Computed values

1. BaAu$_{2}$PbO$_{4}$ [C2/m, No. 12], (010) facet, 3.8 Å film: PBE average nearest-neighbour interatomic distance 2.086 angstrom, film thickness measured between the outermost atomic centers 2.314 angstrom, shortest nearest-neighbor distance 1.992 angstrom
2. Mo$_{3}$CrN$_{4}$ [P$\bar{3}$m1, No. 164], (10$\bar{1}$0) facet, 12.2 Å film: PBEsol (remark: doubtful) average nearest-neighbour interatomic distance 2.066 angstrom, film thickness measured between the outermost atomic centers 11.18 angstrom, shortest nearest-neighbor distance 1.890 angstrom
3. Al2NP [P3m1], (11-20) surface, 7.0 Å film: PBE average nearest-neighbour interatomic distance 1.972 angstrom, film thickness measured between the outermost atomic centers 6.387 angstrom, shortest nearest-neighbor distance 1.816 angstrom
4. ZnGa2S4 [R-3m], sheet, 1 layer: PBE+D3(BJ) average nearest-neighbour interatomic distance 2.284 angstrom, vertical height h between the lowest and highest atoms 9.021 angstrom, a-axis lattice constant 3.670 angstrom
5. Mn$_{3}$Ge [Pm$\bar{3}$m, No. 221], (111) facet, 6.2 Å film: PBEsol average nearest-neighbour interatomic distance 2.473 angstrom, film thickness measured between the outermost atomic centers 4.428 angstrom, shortest nearest-neighbor distance 2.455 angstrom
6. Sc3AlN4 [P21/m], (010) surface, 6.2 Å film: PBEsol average nearest-neighbour interatomic distance 1.992 angstrom, film thickness measured between the outermost atomic centers 4.674 angstrom, shortest nearest-neighbor distance 1.883 angstrom
7. NaNbSe$_{2}$ [P6$_{3}$/mmc, No. 194], (11$\bar{2}$0) facet, 8.8 Å film: PBEsol average nearest-neighbour interatomic distance 2.607 angstrom, film thickness measured between the outermost atomic centers 7.696 angstrom, shortest nearest-neighbor distance 2.425 angstrom
8. Ni2TlSe2 [I4/mmm], (101) surface, 11.0 Å film: PBEsol average nearest-neighbour interatomic distance 2.418 angstrom, film thickness measured between the outermost atomic centers 10.35 angstrom, shortest nearest-neighbor distance 2.213 angstrom
9. CaCd$_{2}$P$_{2}$ [P$\bar{3}$m1, No. 164], (11$\bar{2}$0) facet, 8.5 Å film: r2SCAN average nearest-neighbour interatomic distance 2.659 angstrom, film thickness measured between the outermost atomic centers 6.629 angstrom, shortest nearest-neighbor distance 2.589 angstrom
10. FeB-type YNi [Pnma, No. 62], (010) facet, 4.1 Å film: PBEsol average nearest-neighbour interatomic distance 2.459 angstrom, film thickness measured between the outermost atomic centers 2.085 angstrom, shortest nearest-neighbor distance 2.293 angstrom
11. TiMo$_{2}$ [Fmmm, No. 69], (010) facet, 9.1 Å film: PBE average nearest-neighbour interatomic distance 2.689 angstrom, film thickness measured between the outermost atomic centers 6.864 angstrom, shortest nearest-neighbor distance 2.646 angstrom
12. rhombohedral cadmium titanium oxide, (10$\bar{1}$1) facet, 17.3 Å film: PBEsol average nearest-neighbour interatomic distance 1.924 angstrom, film thickness measured between the outermost atomic centers 16.71 angstrom, shortest nearest-neighbor distance 1.757 angstrom